complexation of aqueous TaO(OH)3(H2O)2 by C4H6O5 to form Ta(C4H4O5)(OH)3(H2O) plus 2 H2O, ligand, in any protonation state: L-malate
functional: PBE0-D3(BJ)/SMD//B3LYP-D4 with 12 explicit outer waters
remark: not checked against measurements, and ωB97M-V/SMD's mean absolute error on binding constants is 1.8 log units
log_10 K (25 °C): 7.7

aqueous-phase association [MoO2(C2O4)(H2O)2] + C2H2O4 ⇌ [MoO2(C2HO4)2(H2O)2], ligand, in any protonation state: oxalate
functional: ωB97M-V/SMD//B3LYP-D4 with 12 explicit outer waters
remark: not checked against measurements, and ωB97M-V/SMD's mean absolute error on binding constants is 1.8 log units; a species often fell apart among outer waters
log_10 K (25 °C): -6.1
ΔG° of reaction at 25 °C: 34.9 kJ mol⁻¹

reaction [WO2F2(OH)(H2O)]⁻ + HF ⇌ [WO2F3(H2O)]⁻ + H2O in aqueous solution
functional: ωB97M-V/SMD//B3LYP-D4 with no outer waters
remark: not checked against measurements, and ωB97M-V/SMD's mean absolute error on binding constants is 8.1 log units
log_10 K (25 °C): 6.6
ΔG° of reaction at 25 °C: -37.9 kJ mol⁻¹

the aqueous equilibrium [AsO2(HO2)2]⁻ + H2O2 + H2O ⇌ [As(HO2)3(OH)3]⁻, ligand, in any protonation state: peroxide
functional: PBE0-D3(BJ)/SMD//B3LYP-D4 with no outer waters
remark: not checked against measurements, and ωB97M-V/SMD's mean absolute error on binding constants is 8.1 log units
log_10 K (25 °C): -3.7

aqueous equilibrium [CrO2F3]⁻ + HF ⇌ [CrOF4(OH)]⁻
functional: ωB97M-V/SMD//B3LYP-D4 with no outer waters
remark: not checked against measurements, and ωB97M-V/SMD's mean absolute error on binding constants is 8.1 log units
log_10 K (25 °C): -22.3
ΔG° of reaction at 25 °C: 127.3 kJ mol⁻¹

the aqueous equilibrium [WOF(OH)2(H2O)2] + HF ⇌ [WOF2(OH)(H2O)2] + H2O
functional: ωB97M-V/SMD//B3LYP-D4 with no outer waters
remark: not checked against measurements, and ωB97M-V/SMD's mean absolute error on binding constants is 8.1 log units
log_10 K (25 °C): 5.7
ΔG° of reaction at 25 °C: -32.4 kJ mol⁻¹

reaction of [CrO2(OH)2] with H2O2 in water to give [CrO2(O2)(H2O)] and H2O, ligand, in any protonation state: peroxide
functional: LC-ωPBE-D3(BJ)/SMD//B3LYP-D4 with no outer waters
remark: not checked against measurements, and ωB97M-V/SMD's mean absolute error on binding constants is 8.1 log units
log_10 K (25 °C): 2.5

reaction of [Hf(H3SiO4)(OH)3(H2O)2] with H4SiO4 in water to give [Hf(H3SiO4)2(OH)2(H2O)2] and H2O, ligand, in any protonation state: silicate
functional: r²SCAN-D4/SMD//B3LYP-D4 with no outer waters
remark: not checked against measurements, and ωB97M-V/SMD's mean absolute error on binding constants is 8.1 log units
log_10 K (25 °C): 4.6

the aqueous equilibrium [Sb(OH)4]⁻ + C3H4O4 ⇌ [Sb(C3H2O4)(OH)2(H2O)]⁻ + H2O, ligand, in any protonation state: malonate
functional: ωB97M-V/SMD//B3LYP-D4 with 12 explicit outer waters
remark: not checked against measurements, and ωB97M-V/SMD's mean absolute error on binding constants is 1.8 log units
log_10 K (25 °C): 9.6
ΔG° of reaction at 25 °C: -55.1 kJ mol⁻¹

reaction of [Ti(OH)4(H2O)2] with C8H6O4 in water to give [Ti(C8H5O4)(OH)3(H2O)2] and H2O, ligand, in any protonation state: phthalate
functional: PBE0-D3(BJ)/SMD//B3LYP-D4 with 12 explicit outer waters
remark: not checked against measurements, and ωB97M-V/SMD's mean absolute error on binding constants is 1.8 log units
log_10 K (25 °C): 8.1

reaction of [Ru(OH)4(H2O)2] with HF in water to give [RuF(OH)3(H2O)2] and H2O
functional: r²SCAN-D4/SMD//B3LYP-D4 with no outer waters
remark: not checked against measurements, and ωB97M-V/SMD's mean absolute error on binding constants is 8.1 log units
log_10 K (25 °C): 7.9

reaction [GeF2(OH)4]²⁻ + HF ⇌ [GeF3(OH)3]²⁻ + H2O in aqueous solution
functional: PBE0-D3(BJ)/SMD//B3LYP-D4 with no outer waters
remark: not checked against measurements, and ωB97M-V/SMD's mean absolute error on binding constants is 8.1 log units
log_10 K (25 °C): 10.4